Calculated properties

gaseous TePhCl, name: chloro(phenyl)tellurium by ωB97M-V//ωB97X-D3(BJ) → Te 5p contribution to the orbital from which the electron is removed in vertical ionisation 85 %, Cl 3p contribution to the orbital from which the electron is removed in vertical ionisation 12 %, rms radius of the hole orbital for vertical ionization 1.7 angstrom